DFT results

Q: What does DFT (r2SCAN) give for hexagonal triuranium pentasilicide [No. 189] (no spin)?
A: The volume is 18 Å³ per atom.

Q: What does r²SCAN+U+rVV10 give for the (-311) facet of triclinic Sc7V9O24 [No. 1] (remark: may be polar)?
A: The surface energy is 1.4 J/m².